We ran HISS on a Ga DB backed by three N atoms near the interface of SiO₂ with the polar faces of GaN (0.7 Å into the GaN from interface 1, the Ga face, (0001), of GaN against SiO2, total charge 0, reaction: among the atoms of Ga• + HF, a step that breaks N-Ga, Ga-F and O-H and forms Ga-H, Ga-F and Ga-O) (remark: one path at one site in one model; a more direct path may be much lower; more than one step, with one saddle converged; not checked against measurements) and found that its transition-state energy relative to the isolated neutral dangling bond and gas-phase HF is 0.67 eV.
We ran LC-ωPBE on a Si dangling bond (backed by three O) near the interface of SiO2 on the polar faces of 4H-SiC (4.6 Å into the amorphous SiO2 from interface 1, the Si face, (0001), of 4H-SiC against SiO2, total charge 0, reaction: Si• + HF → Si-F + H) (remark: one path at one site in one model; the released atom ends up bonded, not free; an end point may not be fully relaxed; more than one step, with one saddle converged; not checked against measurements) and found that its transition-state energy relative to the isolated neutral dangling bond and gas-phase HF is 0.87 eV.
When a three-coordinated Si dangling-bond site (all three neighbours O) near the interface of SiO₂ on a Si(001) substrate, interface model 3 (3.6 Å into the amorphous SiO2 from interface 2, total charge 0, reaction: Si• + HF → Si-F + H) is calculated with HISS (remark: one path at one site in one model; the released atom ends up bonded, not free; more than one step, with one saddle converged; not checked against measurements), the transition-state energy relative to the isolated neutral dangling bond and gas-phase HF is 0.84 eV.
We ran DFT-HSE06 on a Ge dangling bond (backed by two Ge and one O) near the interface of Al2O3 on Ge(001) (0.3 Å into the Ge from interface 2, the lower (001) face of Ge against Al2O3, total charge 0, reaction: Ge• + HF → Ge-F + H) (remark: one path at one site in one model; the released atom ends up bonded, not free; not checked against measurements) and found that its transition-state energy relative to the isolated neutral dangling bond and gas-phase HF is 0.21 eV, its E_FS relative to neutral DB + HF(g) is 0.00 eV and its reaction energy referenced to isolated reactants, with the products fully separated is 1.83 eV.
When near-interface trivalent silicon (two Si back bonds, one O back bond), HfSiO₄ on Si(001) (0.6 Å into the Si from interface 2, the lower (001) face of Si against HfSiO4, total charge 0, reaction: Si• + HF → Si-F + H) is calculated with LC-ωPBE (remark: one path at one site in one model; the released atom ends up bonded, not free; an end point may not be fully relaxed; more than one step, with one saddle converged; not checked against measurements), the transition-state energy relative to the isolated neutral dangling bond and gas-phase HF is 1.45 eV.
We ran RPBE on a Ge dangling bond with three Ge back-bonds in the near-interface region of Ge(001) covered by GeO₂ (0.9 Å into the Ge from interface 1, total charge 0, reaction: Ge• + HF → Ge-F + H) (remark: one path at one site in one model; a route with other bond changes is lower; may include a change elsewhere in the stack; not checked against measurements) and found that its transition-state energy relative to the isolated neutral dangling bond and gas-phase HF is 2.26 eV.
When a Si dangling bond with three Si back-bonds in the near-interface region of Si(001) covered by Al₂O₃ (0.9 Å into the Si from interface 1, the upper (001) face of Si against Al2O3, total charge 0, reaction: Si• + HF → Si-F + H) is calculated with DFT-r2SCAN (remark: one path at one site in one model; the released atom ends up bonded, not free; more than one step, with one saddle converged; not checked against measurements), the transition-state energy relative to the isolated neutral dangling bond and gas-phase HF is 0.12 eV.
We ran r2SCAN+rVV10 on an As dangling bond (backed by two Ga) near the interface of Al2O3 on As-terminated GaAs(001) (0.7 Å into the GaAs from interface 1, the upper As-terminated (001) face of GaAs against Al2O3, total charge 0, reaction: among the atoms of As• + HF, a step that breaks As-As, O-Al and F-H and forms As-H, As-As and Al-F) (remark: one path at one site in one model; a more direct path may be much lower; may include a change elsewhere in the stack; not checked against measurements) and found that its transition-state energy relative to the isolated neutral dangling bond and gas-phase HF is -0.16 eV.